{"formula": "Tl2Pb2O3", "sg": "I2_13", "xc": "r2SCAN", "mean atomic volume [Å³ per atom]": 28.3}
{"formula": "BaMg4Si2", "sg": "P42/mnm", "xc": "r2SCAN", "total magnetic moment per atom [μ_B/atom]": 0.00}
{"formula": "CaYCd2", "sg": "Fm-3m", "xc": "r2SCAN", "total magnetic moment per atom [μ_B/atom]": 0.00}
{"formula": "Li2MoRuAl4", "sg": "P4/mmm", "xc": "r2SCAN", "mean atomic volume [Å³ per atom]": 14.0}
{"formula": "PbCdF6", "sg": "R-3", "xc": "r2SCAN", "orientation-averaged dn/dp [10⁻³ per GPa]": 24.87, "highest photoelastic stress coefficient [per TPa]": 19.3, "maximum M2 (longitudinal acoustic mode) [10⁻¹⁵ s³/kg]": 19.09}
{"formula": "In2Pb4Sn", "sg": "P-1", "xc": "r2SCAN+rVV10", "calculated electronic band gap [eV]": 0.00}
{"formula": "ferroelectric LiTaO3", "sg": "R3c", "measured": "electronic permittivity 4.53 (single crystal, along c, 300 K, infrared reflectivity fit)", "xc": "HSE06", "high-frequency dielectric constant ε∞": 4.32, "lowest zone-centre optical mode frequency [cm^-1]": 145, "maximum zone-center phonon frequency with LO-TO splitting [cm^-1]": 933}
{"formula": "AgNbS2", "sg": "R3m", "xc": "r2SCAN", "total magnetic moment per atom [μ_B/atom]": 0.00}